crystal  space group  functional  result
Sr2SnBiAs  P2_1/m, #11  r2SCAN+rVV10  electric field gradient (EFG) Vzz at arsenic nuclei 17.7 ×10²¹ V/m²; (Vxx − Vyy)/Vzz at the As site 0.02; magnitude of e²qQ/h at the As site 133 MHz; max. NQR freq. (As) 66.7 MHz
Na6O(SeO4)2  Fm-3m, #225  DFT-r2SCAN  electric field gradient (EFG) Vzz at sodium nuclei -0.98 ×10²¹ V/m²; (Vxx − Vyy)/Vzz at the Na site 0.00; magnitude of e²qQ/h at the Na site 2.47 MHz; max. NQR freq. (Na) 1.24 MHz; electric field gradient (EFG) Vzz at selenium nuclei 0.00 ×10²¹ V/m²
Y15HfO24  C2, #5  DFT-r2SCAN  electric field gradient (EFG) Vzz at hafnium nuclei -11.2 ×10²¹ V/m²; (Vxx − Vyy)/Vzz at the Hf site 0.42; magnitude of e²qQ/h at the Hf site 915 MHz; max. NQR freq. (Hf) 193 MHz
Ca2Pt5Ge3  Ibam, #72  DFT-r2SCAN  electric field gradient (EFG) Vzz at calcium nuclei 2.61 ×10²¹ V/m²; (Vxx − Vyy)/Vzz at the Ca site 0.01; magnitude of e²qQ/h at the Ca site 2.57 MHz; max. NQR freq. (Ca) 0.552 MHz
RaPaO2N  P4/mmm, #123  DFT-r2SCAN  electric field gradient (EFG) Vzz at radium nuclei 15.4 ×10²¹ V/m²; (Vxx − Vyy)/Vzz at the Ra site 0.00; electric field gradient (EFG) Vzz at protactinium nuclei -5.70 ×10²¹ V/m²; (Vxx − Vyy)/Vzz at the Pa site 0.00; electric field gradient (EFG) Vzz at oxygen nuclei 1.98 ×10²¹ V/m²; (Vxx − Vyy)/Vzz at the O site 0.38
Ta4NbSn  C2/m, #12  DFT-r2SCAN  electric field gradient (EFG) Vzz at niobium nuclei 11.9 ×10²¹ V/m²; (Vxx − Vyy)/Vzz at the Nb site 0.05; magnitude of e²qQ/h at the Nb site 92.0 MHz; max. NQR freq. (Nb) 15.3 MHz; electric field gradient (EFG) Vzz at tin nuclei -3.39 ×10²¹ V/m²; (Vxx − Vyy)/Vzz at the Sn site 0.41
Pt4CuZnAl2  R-3m, #166  DFT-r2SCAN  electric field gradient (EFG) Vzz at copper nuclei -0.09 ×10²¹ V/m²; (Vxx − Vyy)/Vzz at the Cu site 0.00; magnitude of e²qQ/h at the Cu site 0.472 MHz; max. NQR freq. (Cu) 0.236 MHz; electric field gradient (EFG) Vzz at zinc nuclei -0.04 ×10²¹ V/m²; electric field gradient (EFG) Vzz at aluminum nuclei 0.12 ×10²¹ V/m²
AgAuF4  C2/c  r2SCAN+rVV10  electric field gradient (EFG) Vzz at silver nuclei 6.92 ×10²¹ V/m²; (Vxx − Vyy)/Vzz at the Ag site 0.41
SnSb  I4mm  r2SCAN+rVV10  electric field gradient (EFG) Vzz at tin nuclei -3.87 ×10²¹ V/m²; (Vxx − Vyy)/Vzz at the Sn site 0.00; electric field gradient (EFG) Vzz at antimony nuclei -8.81 ×10²¹ V/m²; (Vxx − Vyy)/Vzz at the Sb site 0.00; magnitude of e²qQ/h at the Sb site 116 MHz; max. NQR freq. (Sb) 34.7 MHz
HfZrAsP  P6_3mc, #186  DFT-r2SCAN  electric field gradient (EFG) Vzz at phosphorus nuclei 0.75 ×10²¹ V/m²; (Vxx − Vyy)/Vzz at the P site 0.00
K6ZnF12  R-3, #148  DFT-r2SCAN  electric field gradient (EFG) Vzz at potassium nuclei 1.54 ×10²¹ V/m²; (Vxx − Vyy)/Vzz at the K site 0.97; magnitude of e²qQ/h at the K site 2.25 MHz; max. NQR freq. (K) 1.29 MHz; electric field gradient (EFG) Vzz at zinc nuclei 0.65 ×10²¹ V/m²; (Vxx − Vyy)/Vzz at the Zn site 0.00
BaAg5In2  Immm, #71  DFT-r2SCAN  electric field gradient (EFG) Vzz at barium nuclei -5.52 ×10²¹ V/m²; (Vxx − Vyy)/Vzz at the Ba site 0.31; magnitude of e²qQ/h at the Ba site 31.5 MHz; max. NQR freq. (Ba) 16.0 MHz; electric field gradient (EFG) Vzz at indium nuclei -12.0 ×10²¹ V/m²; (Vxx − Vyy)/Vzz at the In site 0.47
V2Fe3Rh3  Pmmm, #47  DFT-r2SCAN  electric field gradient (EFG) Vzz at vanadium nuclei -0.44 ×10²¹ V/m²; (Vxx − Vyy)/Vzz at the V site 0.89; magnitude of e²qQ/h at the V site 0.548 MHz; max. NQR freq. (V) 0.108 MHz
C10H6Cl6CuN2  C2/c, #15  r2SCAN+rVV10  electric field gradient (EFG) Vzz at copper nuclei -9.07 ×10²¹ V/m²; (Vxx − Vyy)/Vzz at the Cu site 0.40; magnitude of e²qQ/h at the Cu site 48.3 MHz; max. NQR freq. (Cu) 24.8 MHz; electric field gradient (EFG) Vzz at nitrogen nuclei -5.23 ×10²¹ V/m²; (Vxx − Vyy)/Vzz at the N site 0.25
Sc12Ni5Al  Immm, #71  DFT-r2SCAN  electric field gradient (EFG) Vzz at aluminum nuclei 1.04 ×10²¹ V/m²; (Vxx − Vyy)/Vzz at the Al site 0.41; magnitude of e²qQ/h at the Al site 3.70 MHz; max. NQR freq. (Al) 1.08 MHz
Rb2Ni3InF12  R-3m, #166  r2SCAN+U  electric field gradient (EFG) Vzz at rubidium nuclei -0.25 ×10²¹ V/m²; (Vxx − Vyy)/Vzz at the Rb site 0.00; magnitude of e²qQ/h at the Rb site 0.806 MHz; max. NQR freq. (Rb) 0.403 MHz; electric field gradient (EFG) Vzz at nickel nuclei -2.03 ×10²¹ V/m²; (Vxx − Vyy)/Vzz at the Ni site 0.21